Calculations on hexagonal La2Ni12Si7 (P-6, #174) with DFT-r2SCAN yield an electrons per atom (filled shells, La 5d) of 2.5, a band centre from the Fermi level (filled shells, La 5d) of -3.13 eV, an electrons per atom (filled shells, La 4f) of 0.2, a band centre from the Fermi level (filled shells, La 4f) of -2.16 eV, an electrons per atom (filled shells, Ni 3d) of 8.9 and a band centre from the Fermi level (filled shells, Ni 3d) of -2.28 eV. With r²SCAN+U, we obtain for Ca2MnV2O8·2H2O (P-1) a hole mass (at 8° from [1−10]) of 2.5 m_e, a hole mass (at 15° from [110]) of 7.3 m_e and a hole mass (at 11° from c) of 22 m_e. With r²SCAN+U, we obtain for tetragonal GeVO4 (I41md, #109) a shear modulus of 142 GPa, a Young's modulus of 360 GPa, a Poisson ratio of 0.27, a density of 5.43 g/cm³, a hydrostatic bulk modulus of 256 GPa and a universal anisotropy index of 0.85. Calculations on orthorhombic Ti2NiCu3 (Fddd, #70) with DFT-r2SCAN yield a plasma frequency of 2.23 eV, a rms Fermi velocity of 3.14 ×10⁵ m/s, a resistivity times mean free path of 35.8 ×10⁻¹⁶ Ω m², a lowest plasma frequency of 1.66 eV, a highest plasma frequency of 2.62 eV and a resistivity times mean free path along best axis of 31.2 ×10⁻¹⁶ Ω m². Calculations on inverse spinel Mg2SnO4 (Imma) with DFT-r2SCAN yield a bulk over shear modulus of 1.96, a longitudinal sound speed of 7.20 km/s, a transverse sound speed of 3.97 km/s, a mean sound speed of 4.42 km/s, a Debye temperature of 583 K and a minimum lattice thermal conductivity of 1.6 W/(m K). In experiments on Mg2SnO4 (spinel, Fd-3m), the longitudinal speed of sound is 6.83 km/s (polycrystal) and the transverse speed of sound is 3.91 km/s (polycrystal). Calculations on tetragonal Y2Ni3RuGa4 (P-4m2, #115) with DFT-r2SCAN yield a width of hyperbolic range of 0.00 eV and a mean interband ε2 from 800 to 2500 nm of 40. With DFT-r2SCAN, we obtain for trigonal Ti10CuSn6 (P-31m, #162) a largest spin moment within a sphere of 0.64 μB and a best other order less best altermagnet of -8.6 meV per magnetic atom. Calculations on trigonal Ra3AmTa2O9 (P-3m1, #164) with DFT-HSE06 yield a computed least direct gap of 0.53 eV.